First-principles data

CuGdSrSe₃ (space group Pnma) / HSE06 / calculated band gap: 1.87 eV
InHg₂AgS₄ (space group Cm) / HSE06 / calculated band gap: 0.69 eV
AsPSe3 (space group P21/c) / r²SCAN+rVV10 / calculated band gap: 1.78 eV
Ge24PN31 (space group R3m) / r²SCANh / calculated band gap: 2.32 eV
AlBe₂AgTe₄ (space group I4̄2m) / HSE06 / calculated band gap: 2.43 eV
Mg₂Na₃SbO₆ (space group C2/m) / r2SCAN / calculated band gap: 4.10 eV
InGa₃B₄O₁₂ (space group R3̄) / G0W0 with spin-orbit coupling / calculated band gap: 6.82 eV
AgLa₂KTe₄ (space group P2₁/c) / HSE06 / calculated band gap: 1.98 eV